DFT results

vdW-DF3-opt2 gives Ta2Sn in I4/mmm a calculated E$_g$ of 0.0 eV.